DFT results

[PBEsol] monoclinic BeZnSiGeAs4 [C2, monoclinic], ordered variant in C2: hole effective mass (harmonic mean over directions) = 0.180 mₑ, E − E(I-4 ordering) = -2.625 meV/atom
[PBEsol] trigonal Y3Cu3SeS5 [P31m, trigonal]: hole effective mass (harmonic mean over directions) = 0.401 mₑ
[r²SCAN] wurtzite zinc selenide, uniaxially strained by -1.5% along [1-100]: hole effective mass (harmonic mean over directions) = 0.352 mₑ, strain energy per atom = 1.288 meV/atom, uniaxial stress (tension positive) = -1.203 GPa [lab value: unstrained ZnSe (zincblende, F-43m): hole mass 0.6 m_e]
[TASK] monoclinic indium monoselenide [C2/m, monoclinic] (remark: doubtful): hole effective mass (harmonic mean over directions) = 0.410 mₑ [lab value: InSe (hexagonal): hole mass 0.5 m_e (in the basal plane)]
[rVV10] monoclinic Pd2TeSeO6 [Cm, monoclinic], uniaxially strained by +2% along [010] (remark: doubtful): hole effective mass (harmonic mean over directions) = 2.538 mₑ
[r²SCAN] orthorhombic yttrium indium manganese oxide YInMn2O7 [Imma, orthorhombic]: hole effective mass (harmonic mean over directions) = 2.302 mₑ, largest single-site spin moment (m_max) = 2.701 μB
[r2SCAN+D3(BJ)] monoclinic uranium cadmium oxide UCd2O5 [C2/c, monoclinic], (001) biaxial strain, ε = +3%: hole effective mass (harmonic mean over directions) = 2.087 mₑ
[rVV10] C18H14N2S4 [P21/c]: hole effective mass (harmonic mean over directions) = 4.081 mₑ
[r²SCAN] monoclinic SBN50 [P2/m, monoclinic], (100) biaxial strain, ε = +2.4% (remark: doubtful): hole effective mass (harmonic mean over directions) = 1.779 mₑ, strain energy per atom = 8.313 meV/atom
[rev-vdW-DF2] trigonal zirconium tin sulfide ZrSn3S8 [P3m1, trigonal]: hole effective mass (harmonic mean over directions) = 1.104 mₑ
[r²SCAN] trigonal Cd4Hg2S5Se [P3m1, trigonal]: hole effective mass (harmonic mean over directions) = 0.192 mₑ
[PBEsol+U] monoclinic Co2BiAsS2 [P21, monoclinic]: hole effective mass (harmonic mean over directions) = 0.320 mₑ